Computed values

With DFT (LDA), we obtain for AgAlTe2 (I-42d) (+2.25% biaxial strain in the (001) plane, other dimensions held) a hole mass (harmonic mean over directions) of 0.195 m_e. Calculations on Ga4Se3S (P3m1) with r2SCAN+D3(BJ) yield a hole mass (harmonic mean over directions) of 0.359 m_e. With DFT-PBEsol, we obtain for rhombohedral ordered Mg$_{0.5}$Zn$_{0.5}$O (R$\bar{3}$m) (biaxial ε$_{∥}$ = +2.25%, (0001) plane) a hole mass (harmonic mean over directions) of 1.208 m_e. With GFN1-xTB (tight binding), we obtain for hexagonal BP (P$\bar{6}$m2) a hole mass (harmonic mean over directions) of 0.305 m_e. With LAK, we obtain for B2CSe (P3m1) a hole mass (harmonic mean over directions) of 0.344 m_e. With DFT-PBEsol, we obtain for orthorhombic P$_{2}$Se$_{5}$ (Fdd2) (biaxial ε$_{∥}$ = +1.2%, (100) plane) a hole mass (harmonic mean over directions) of 0.819 m_e, an energy relative to the unstrained cell of 0.044 meV/atom and a mean in-plane stress, positive in tension of 0.212 GPa. Calculations on MgZnSiO4 (Imma) with DFT-PBEsol yield a hole mass (harmonic mean over directions) of 1.128 m_e. Calculations on monoclinic Ga$_{4}$B$_{3}$P$_{7}$ (Cm) (uniaxial strain ∥ [001]: -1.5%) with DFT-PBEsol (remark: doubtful) yield a hole mass (harmonic mean over directions) of 0.263 m_e. With GLLB-SC, we obtain for monoclinic ordered AlSe$_{0.625}$S$_{0.375}$ (Pm) (biaxial ε$_{∥}$ = +2.4%, (001) plane) a hole mass (harmonic mean over directions) of 0.551 m_e. With SCAN, we obtain for YLuO3 (R32) (remark: doubtful) a hole mass (harmonic mean over directions) of 2.007 m_e. Calculations on rhombohedral ordered Li$_{0.5}$Na$_{1.5}$O (R$\bar{3}$m) with DFT (LDA) (remark: doubtful) yield a hole mass (harmonic mean over directions) of 3.073 m_e. Calculations on SiO2 (P6322) (-1.2% biaxial strain in the (0001) plane) with revPBE yield a hole mass (harmonic mean over directions) of 1.638 m_e. Calculations on a sheet of SnGe3Se4 with PBE+SOC yield a hole mass (harmonic mean over directions) of 0.209 m_e. With DFT-PBEsol, we obtain for B2AsSb (R3m) a hole mass (harmonic mean over directions) of 0.222 m_e. With DFT (LDA), we obtain for monoclinic Ga$_{3}$SeS$_{2}$ (C2/m) (biaxial ε$_{∥}$ = +0.8%, (010) plane) a hole mass (harmonic mean over directions) of 0.302 m_e. With DFT-PBE, we obtain for cubic Cs$_{2}$KSbI$_{6}$ (Fm$\bar{3}$m) (remark: doubtful) a hole mass (harmonic mean over directions) of 1.342 m_e. With revTPSS, we obtain for cubic ordered MgTe$_{0.75}$Se$_{0.25}$ (P$\bar{4}$3m) a hole mass (harmonic mean over directions) of 0.459 m_e. With DFT-PBEsol, we obtain for rhombohedral GaScO$_{3}$ (R3) (constrained to the GaAlO$_{3}$ lattice) (remark: doubtful) a hole mass (harmonic mean over directions) of 2.362 m_e. Calculations on clinoenstatite (MgSiO$_{3}$) (P2$_{1}$/c) (biaxial ε$_{∥}$ = -0.8%, (010) plane) with DFT-r2SCAN (remark: doubtful) yield a hole mass (harmonic mean over directions) of 6.133 m_e. With mBJ, we obtain for tetragonal K$_{3}$Ca$_{2}$Cl$_{7}$ (I4/mmm) a hole mass (harmonic mean over directions) of 3.711 m_e. Calculations on orthorhombic Be$_{3}$ZnO$_{4}$ (Amm2) with DFT-PBE yield a hole mass (harmonic mean over directions) of 1.341 m_e, a shear modulus (Hill average) of 79.75 GPa and a Young's modulus (Hill average) of 206.4 GPa. With DFT-PBEsol, we obtain for tetragonal AlNbO$_{4}$ (P$\bar{4}$m2) (remark: doubtful) a hole mass (harmonic mean over directions) of 1.034 m_e. With DFT-r2SCAN, we obtain for WMo3Te8 (Imm2) (remark: doubtful) a hole mass (harmonic mean over directions) of 1.356 m_e. With WC, we obtain for TlAg3Se2 (C2/m) (-1.6% biaxial strain in the (001) plane) (remark: doubtful) a hole mass (harmonic mean over directions) of 0.241 m_e.